Simulation summary

| formula | space group | case | method | remark | result |
|---|---|---|---|---|---|
| Pb₂TiNbO₆ | P4/mmm, No. 123 | +1.5% shear strain between [100] and [001] | PBEsol | doubtful: the k-mesh, or the interpolation on it, may be too coarse | E(ε) − E(0) 0.418 meV/atom; σ_shear 0.786 GPa |
| Hg₅S₂Se₂Te | Imm2, No. 44 | +4.5% shear strain between [010] and [100] | Stillinger-Weber (force field) | - | E(ε) − E(0) 2.573 meV/atom; σ_shear 0.656 GPa |
| Zr₂Ta₃C₅ | C2/m, No. 12 | +0.75% biaxial strain in the (001) plane | MACE-MPA-0 (machine-learned potential) | - | E(ε) − E(0) 2.897 meV/atom; average in-plane normal stress (+ tensile, − compressive) 5.172 GPa |
| Sc₂AlN₃ | P3̄m1, No. 164 | +1.6% uniaxial strain along [0001], other dimensions held | CHGNet 0.3.0+D3(BJ) (machine-learned potential) | - | E(ε) − E(0) 2.956 meV/atom; longitudinal stress in uniaxial tension (+) or compression (−) 5.740 GPa |
| SnPtS₂Se₂ | P3m1, No. 156 | +3.38% shear strain between [11-20] and [0001] | LDA | - | E(ε) − E(0) 1.240 meV/atom; σ_shear 0.574 GPa |
| ZrCl₄ | P2/c, No. 13 | -2% uniaxial strain along [100] | optB88-vdW | - | E(ε) − E(0) 0.796 meV/atom; longitudinal stress in uniaxial tension (+) or compression (−) -0.474 GPa |
| LaYAl2O6 | I-42m | -0.5% biaxial strain in the (001) plane | SevenNet-0 (machine-learned potential) | - | E(ε) − E(0) 0.502 meV/atom; average in-plane normal stress (+ tensile, − compressive) -1.510 GPa |
| Ga₃V₃N₈ | P6̄, No. 174 | +1.6% uniaxial strain along [11-20] | PBE | doubtful: it includes the strain energy of another functional's geometry | E(ε) − E(0) -1.769 meV/atom |
| Li₂CuTeS₃I | Cm, No. 8 | +1% biaxial strain in the (010) plane | PET-OMat-S (machine-learned potential) | - | E(ε) − E(0) 0.816 meV/atom; average in-plane normal stress (+ tensile, − compressive) 0.519 GPa |
| GeSi₂O₆ | C222, No. 21 | +2% biaxial strain in the (100) plane | rigid-ion Morse (force field) | - | E(ε) − E(0) 7.167 meV/atom; average in-plane normal stress (+ tensile, − compressive) 3.864 GPa |
| InGaAl₂O₆ | R3, No. 146 | -0.75% biaxial strain in the (0001) plane | SevenNet-0 (machine-learned potential) | - | E(ε) − E(0) 1.491 meV/atom; average in-plane normal stress (+ tensile, − compressive) -3.201 GPa |
| In4PAs2Sb | Pmm2 | +2.4% biaxial strain in the (001) plane | LDA | - | E(ε) − E(0) 7.292 meV/atom; average in-plane normal stress (+ tensile, − compressive) 1.618 GPa |